Tl3InSb2Te2Se4 (P2/m) by r²SCAN -> formation energy per atom -0.40 eV/atom